Relaxed structures from a DFT study of an ordered alloy with Ti on 1 of 16 W sites in W (Im-3m); neutral W15Ti cell of symmetry Pm-3m, in tension along [100]

They can include metastable forms, forms that only their symmetry keeps from distorting, and reference structures, such as a clean host or a free molecule. Many lattices were held, and may come from another functional.

The crystal with its guest (W15Ti), relaxed in r2SCAN with the lattice free:
{"group": "Pm-3m", "cell": {"a": 6.328}, "sites": [["Ti", "1a", 0, 0, 0], ["W", "1b", 0.5, 0.5, 0.5], ["W", "3c", 0, 0.5, 0.5], ["W", "3d", 0, 0, 0.5], ["W", "8g", 0.2503, 0.2503, 0.2503]]}

The crystal with its guest (W15Ti), relaxed in r2SCAN with its tensile strain held at 1% and its other strains free:
{"group": "P4/mmm", "cell": {"a": 6.312, "c": 6.392}, "sites": [["Ti", "1a", 0, 0, 0], ["W", "1b", 0, 0, 0.5], ["W", "1c", 0.5, 0.5, 0], ["W", "1d", 0.5, 0.5, 0.5], ["W", "2e", 0, 0.5, 0.5], ["W", "2f", 0, 0.5, 0], ["W", "8r", 0.2504, 0.2504, 0.2505]]}

The crystal with its guest (W15Ti), relaxed in r2SCAN with its tensile strain held at 2.5% and its other strains free:
{"group": "P4/mmm", "cell": {"a": 6.287, "c": 6.486}, "sites": [["Ti", "1a", 0, 0, 0], ["W", "1b", 0, 0, 0.5], ["W", "1c", 0.5, 0.5, 0], ["W", "1d", 0.5, 0.5, 0.5], ["W", "2e", 0, 0.5, 0.5], ["W", "2f", 0, 0.5, 0], ["W", "8r", 0.2504, 0.2504, 0.2506]]}

The crystal with its guest (W15Ti), relaxed in r2SCAN with its tensile strain held at 5% and its other strains free:
{"group": "P4/mmm", "cell": {"a": 6.247, "c": 6.645}, "sites": [["Ti", "1a", 0, 0, 0], ["W", "1b", 0, 0, 0.5], ["W", "1c", 0.5, 0.5, 0], ["W", "1d", 0.5, 0.5, 0.5], ["W", "2e", 0, 0.5, 0.5], ["W", "2f", 0, 0.5, 0], ["W", "8r", 0.2504, 0.2504, 0.2509]]}

The crystal with its guest (W15Ti), relaxed in r2SCAN with its tensile strain held at 7.5% and its other strains free:
{"group": "P4/mmm", "cell": {"a": 6.204, "c": 6.803}, "sites": [["Ti", "1a", 0, 0, 0], ["W", "1b", 0, 0, 0.5], ["W", "1c", 0.5, 0.5, 0], ["W", "1d", 0.5, 0.5, 0.5], ["W", "2e", 0, 0.5, 0.5], ["W", "2f", 0, 0.5, 0], ["W", "8r", 0.2504, 0.2504, 0.2512]]}

The crystal with its guest (W15Ti), relaxed in r2SCAN with its tensile strain held at 10% and its other strains free:
{"group": "P4/mmm", "cell": {"a": 6.157, "c": 6.961}, "sites": [["Ti", "1a", 0, 0, 0], ["W", "1b", 0, 0, 0.5], ["W", "1c", 0.5, 0.5, 0], ["W", "1d", 0.5, 0.5, 0.5], ["W", "2e", 0, 0.5, 0.5], ["W", "2f", 0, 0.5, 0], ["W", "8r", 0.2503, 0.2503, 0.2515]]}

The crystal with its guest (W15Ti), relaxed in r2SCAN with its tensile strain held at 12.5% and its other strains free:
{"group": "P4/mmm", "cell": {"a": 6.112, "c": 7.119}, "sites": [["Ti", "1a", 0, 0, 0], ["W", "1b", 0, 0, 0.5], ["W", "1c", 0.5, 0.5, 0], ["W", "1d", 0.5, 0.5, 0.5], ["W", "2e", 0, 0.5, 0.5], ["W", "2f", 0, 0.5, 0], ["W", "8r", 0.2502, 0.2502, 0.252]]}

The crystal with its guest (W15Ti), relaxed in r2SCAN with its tensile strain held at 15% and its other strains free:
{"group": "P4/mmm", "cell": {"a": 6.064, "c": 7.277}, "sites": [["Ti", "1a", 0, 0, 0], ["W", "1b", 0, 0, 0.5], ["W", "1c", 0.5, 0.5, 0], ["W", "1d", 0.5, 0.5, 0.5], ["W", "2e", 0, 0.5, 0.5], ["W", "2f", 0, 0.5, 0], ["W", "8r", 0.2503, 0.2503, 0.2524]]}

The crystal with its guest (W15Ti), relaxed in r2SCAN with its tensile strain held at 17.5% and its other strains free:
{"group": "P4/mmm", "cell": {"a": 6.009, "c": 7.436}, "sites": [["Ti", "1a", 0, 0, 0], ["W", "1b", 0, 0, 0.5], ["W", "1c", 0.5, 0.5, 0], ["W", "1d", 0.5, 0.5, 0.5], ["W", "2e", 0, 0.5, 0.5], ["W", "2f", 0, 0.5, 0], ["W", "8r", 0.2503, 0.2503, 0.2527]]}

The crystal with its guest (W15Ti), relaxed in r2SCAN with its tensile strain held at 20% and its other strains free:
{"group": "P4/mmm", "cell": {"a": 5.949, "c": 7.594}, "sites": [["Ti", "1a", 0, 0, 0], ["W", "1b", 0, 0, 0.5], ["W", "1c", 0.5, 0.5, 0], ["W", "1d", 0.5, 0.5, 0.5], ["W", "2e", 0, 0.5, 0.5], ["W", "2f", 0, 0.5, 0], ["W", "8r", 0.2505, 0.2505, 0.253]]}

The crystal with its guest (W15Ti), relaxed in r2SCAN with its tensile strain held at 18.75% and its other strains free:
{"group": "P4/mmm", "cell": {"a": 5.979, "c": 7.515}, "sites": [["Ti", "1a", 0, 0, 0], ["W", "1b", 0, 0, 0.5], ["W", "1c", 0.5, 0.5, 0], ["W", "1d", 0.5, 0.5, 0.5], ["W", "2e", 0, 0.5, 0.5], ["W", "2f", 0, 0.5, 0], ["W", "8r", 0.2504, 0.2504, 0.2529]]}

The crystal with its guest (W15Ti), relaxed in r2SCAN with its tensile strain held at 16.35% and its other strains free:
{"group": "P4/mmm", "cell": {"a": 6.034, "c": 7.363}, "sites": [["Ti", "1a", 0, 0, 0], ["W", "1b", 0, 0, 0.5], ["W", "1c", 0.5, 0.5, 0], ["W", "1d", 0.5, 0.5, 0.5], ["W", "2e", 0, 0.5, 0.5], ["W", "2f", 0, 0.5, 0], ["W", "8r", 0.2503, 0.2503, 0.2526]]}

The crystal with its guest (W15Ti), relaxed in PBEsol with the lattice free:
{"group": "Pm-3m", "cell": {"a": 6.3}, "sites": [["Ti", "1a", 0, 0, 0], ["W", "1b", 0.5, 0.5, 0.5], ["W", "3c", 0, 0.5, 0.5], ["W", "3d", 0, 0, 0.5], ["W", "8g", 0.2501, 0.2501, 0.2501]]}

The crystal with its guest (W15Ti), relaxed in PBEsol with its tensile strain held at 1% and its other strains free:
{"group": "P4/mmm", "cell": {"a": 6.283, "c": 6.363}, "sites": [["Ti", "1a", 0, 0, 0], ["W", "1b", 0, 0, 0.5], ["W", "1c", 0.5, 0.5, 0], ["W", "1d", 0.5, 0.5, 0.5], ["W", "2e", 0, 0.5, 0.5], ["W", "2f", 0, 0.5, 0], ["W", "8r", 0.2501, 0.2501, 0.2501]]}

The crystal with its guest (W15Ti), relaxed in PBEsol with its tensile strain held at 2.5% and its other strains free:
{"group": "P4/mmm", "cell": {"a": 6.259, "c": 6.457}, "sites": [["Ti", "1a", 0, 0, 0], ["W", "1b", 0, 0, 0.5], ["W", "1c", 0.5, 0.5, 0], ["W", "1d", 0.5, 0.5, 0.5], ["W", "2e", 0, 0.5, 0.5], ["W", "2f", 0, 0.5, 0], ["W", "8r", 0.2501, 0.2501, 0.2503]]}

The crystal with its guest (W15Ti), relaxed in PBEsol with its tensile strain held at 5% and its other strains free:
{"group": "P4/mmm", "cell": {"a": 6.217, "c": 6.615}, "sites": [["Ti", "1a", 0, 0, 0], ["W", "1b", 0, 0, 0.5], ["W", "1c", 0.5, 0.5, 0], ["W", "1d", 0.5, 0.5, 0.5], ["W", "2e", 0, 0.5, 0.5], ["W", "2f", 0, 0.5, 0], ["W", "8r", 0.2502, 0.2502, 0.2505]]}

The crystal with its guest (W15Ti), relaxed in PBEsol with its tensile strain held at 7.5% and its other strains free:
{"group": "P4/mmm", "cell": {"a": 6.174, "c": 6.772}, "sites": [["Ti", "1a", 0, 0, 0], ["W", "1b", 0, 0, 0.5], ["W", "1c", 0.5, 0.5, 0], ["W", "1d", 0.5, 0.5, 0.5], ["W", "2e", 0, 0.5, 0.5], ["W", "2f", 0, 0.5, 0], ["W", "8r", 0.2502, 0.2502, 0.2508]]}

The crystal with its guest (W15Ti), relaxed in PBEsol with its tensile strain held at 10% and its other strains free:
{"group": "P4/mmm", "cell": {"a": 6.125, "c": 6.93}, "sites": [["Ti", "1a", 0, 0, 0], ["W", "1b", 0, 0, 0.5], ["W", "1c", 0.5, 0.5, 0], ["W", "1d", 0.5, 0.5, 0.5], ["W", "2e", 0, 0.5, 0.5], ["W", "2f", 0, 0.5, 0], ["W", "8r", 0.2501, 0.2501, 0.251]]}

The crystal with its guest (W15Ti), relaxed in PBEsol with its tensile strain held at 12.5% and its other strains free:
{"group": "P4/mmm", "cell": {"a": 6.078, "c": 7.087}, "sites": [["Ti", "1a", 0, 0, 0], ["W", "1b", 0, 0, 0.5], ["W", "1c", 0.5, 0.5, 0], ["W", "1d", 0.5, 0.5, 0.5], ["W", "2e", 0, 0.5, 0.5], ["W", "2f", 0, 0.5, 0], ["W", "8r", 0.25, 0.25, 0.2514]]}

The crystal with its guest (W15Ti), relaxed in PBEsol with its tensile strain held at 17.5% and its other strains free:
{"group": "P4/mmm", "cell": {"a": 5.971, "c": 7.402}, "sites": [["Ti", "1a", 0, 0, 0], ["W", "1b", 0, 0, 0.5], ["W", "1c", 0.5, 0.5, 0], ["W", "1d", 0.5, 0.5, 0.5], ["W", "2e", 0, 0.5, 0.5], ["W", "2f", 0, 0.5, 0], ["W", "8r", 0.2503, 0.2503, 0.2517]]}

The crystal with its guest (W15Ti), relaxed in PBEsol with its tensile strain held at 20% and its other strains free:
{"group": "P4/mmm", "cell": {"a": 5.907, "c": 7.56}, "sites": [["Ti", "1a", 0, 0, 0], ["W", "1b", 0, 0, 0.5], ["W", "1c", 0.5, 0.5, 0], ["W", "1d", 0.5, 0.5, 0.5], ["W", "2e", 0, 0.5, 0.5], ["W", "2f", 0, 0.5, 0], ["W", "8r", 0.2504, 0.2504, 0.2517]]}

The crystal with its guest (W15Ti), relaxed in PBEsol with its tensile strain held at 15% and its other strains free:
{"group": "P4/mmm", "cell": {"a": 6.026, "c": 7.245}, "sites": [["Ti", "1a", 0, 0, 0], ["W", "1b", 0, 0, 0.5], ["W", "1c", 0.5, 0.5, 0], ["W", "1d", 0.5, 0.5, 0.5], ["W", "2e", 0, 0.5, 0.5], ["W", "2f", 0, 0.5, 0], ["W", "8r", 0.2501, 0.2501, 0.2516]]}

The crystal with its guest (W15Ti), relaxed in RPBE with the lattice free:
{"group": "Pm-3m", "cell": {"a": 6.387}, "sites": [["Ti", "1a", 0, 0, 0], ["W", "1b", 0.5, 0.5, 0.5], ["W", "3c", 0, 0.5, 0.5], ["W", "3d", 0, 0, 0.5], ["W", "8g", 0.2503, 0.2503, 0.2503]]}

The crystal with its guest (W15Ti), relaxed in RPBE with its tensile strain held at 1% and its other strains free:
{"group": "P4/mmm", "cell": {"a": 6.37, "c": 6.45}, "sites": [["Ti", "1a", 0, 0, 0], ["W", "1b", 0, 0, 0.5], ["W", "1c", 0.5, 0.5, 0], ["W", "1d", 0.5, 0.5, 0.5], ["W", "2e", 0, 0.5, 0.5], ["W", "2f", 0, 0.5, 0], ["W", "8r", 0.2503, 0.2503, 0.2504]]}

The crystal with its guest (W15Ti), relaxed in RPBE with its tensile strain held at 2.5% and its other strains free:
{"group": "P4/mmm", "cell": {"a": 6.345, "c": 6.546}, "sites": [["Ti", "1a", 0, 0, 0], ["W", "1b", 0, 0, 0.5], ["W", "1c", 0.5, 0.5, 0], ["W", "1d", 0.5, 0.5, 0.5], ["W", "2e", 0, 0.5, 0.5], ["W", "2f", 0, 0.5, 0], ["W", "8r", 0.2503, 0.2503, 0.2505]]}

The crystal with its guest (W15Ti), relaxed in RPBE with its tensile strain held at 5% and its other strains free:
{"group": "P4/mmm", "cell": {"a": 6.303, "c": 6.706}, "sites": [["Ti", "1a", 0, 0, 0], ["W", "1b", 0, 0, 0.5], ["W", "1c", 0.5, 0.5, 0], ["W", "1d", 0.5, 0.5, 0.5], ["W", "2e", 0, 0.5, 0.5], ["W", "2f", 0, 0.5, 0], ["W", "8r", 0.2504, 0.2504, 0.2508]]}

The crystal with its guest (W15Ti), relaxed in RPBE with its tensile strain held at 7.5% and its other strains free:
{"group": "P4/mmm", "cell": {"a": 6.258, "c": 6.866}, "sites": [["Ti", "1a", 0, 0, 0], ["W", "1b", 0, 0, 0.5], ["W", "1c", 0.5, 0.5, 0], ["W", "1d", 0.5, 0.5, 0.5], ["W", "2e", 0, 0.5, 0.5], ["W", "2f", 0, 0.5, 0], ["W", "8r", 0.2503, 0.2503, 0.2511]]}

The crystal with its guest (W15Ti), relaxed in RPBE with its tensile strain held at 10% and its other strains free:
{"group": "P4/mmm", "cell": {"a": 6.21, "c": 7.025}, "sites": [["Ti", "1a", 0, 0, 0], ["W", "1b", 0, 0, 0.5], ["W", "1c", 0.5, 0.5, 0], ["W", "1d", 0.5, 0.5, 0.5], ["W", "2e", 0, 0.5, 0.5], ["W", "2f", 0, 0.5, 0], ["W", "8r", 0.2503, 0.2503, 0.2514]]}

The crystal with its guest (W15Ti), relaxed in RPBE with its tensile strain held at 12.5% and its other strains free:
{"group": "P4/mmm", "cell": {"a": 6.162, "c": 7.185}, "sites": [["Ti", "1a", 0, 0, 0], ["W", "1b", 0, 0, 0.5], ["W", "1c", 0.5, 0.5, 0], ["W", "1d", 0.5, 0.5, 0.5], ["W", "2e", 0, 0.5, 0.5], ["W", "2f", 0, 0.5, 0], ["W", "8r", 0.2501, 0.2501, 0.2519]]}

The crystal with its guest (W15Ti), relaxed in RPBE with its tensile strain held at 15% and its other strains free:
{"group": "P4/mmm", "cell": {"a": 6.112, "c": 7.345}, "sites": [["Ti", "1a", 0, 0, 0], ["W", "1b", 0, 0, 0.5], ["W", "1c", 0.5, 0.5, 0], ["W", "1d", 0.5, 0.5, 0.5], ["W", "2e", 0, 0.5, 0.5], ["W", "2f", 0, 0.5, 0], ["W", "8r", 0.2502, 0.2502, 0.2523]]}

The crystal with its guest (W15Ti), relaxed in RPBE with its tensile strain held at 17.5% and its other strains free:
{"group": "P4/mmm", "cell": {"a": 6.057, "c": 7.504}, "sites": [["Ti", "1a", 0, 0, 0], ["W", "1b", 0, 0, 0.5], ["W", "1c", 0.5, 0.5, 0], ["W", "1d", 0.5, 0.5, 0.5], ["W", "2e", 0, 0.5, 0.5], ["W", "2f", 0, 0.5, 0], ["W", "8r", 0.2503, 0.2503, 0.2526]]}

The crystal with its guest (W15Ti), relaxed in RPBE with its tensile strain held at 20% and its other strains free:
{"group": "P4/mmm", "cell": {"a": 5.993, "c": 7.664}, "sites": [["Ti", "1a", 0, 0, 0], ["W", "1b", 0, 0, 0.5], ["W", "1c", 0.5, 0.5, 0], ["W", "1d", 0.5, 0.5, 0.5], ["W", "2e", 0, 0.5, 0.5], ["W", "2f", 0, 0.5, 0], ["W", "8r", 0.2505, 0.2505, 0.2529]]}

The crystal with its guest (W15Ti), relaxed in RPBE with its tensile strain held at 16.1% and its other strains free:
{"group": "P4/mmm", "cell": {"a": 6.087, "c": 7.415}, "sites": [["Ti", "1a", 0, 0, 0], ["W", "1b", 0, 0, 0.5], ["W", "1c", 0.5, 0.5, 0], ["W", "1d", 0.5, 0.5, 0.5], ["W", "2e", 0, 0.5, 0.5], ["W", "2f", 0, 0.5, 0], ["W", "8r", 0.2503, 0.2503, 0.2524]]}
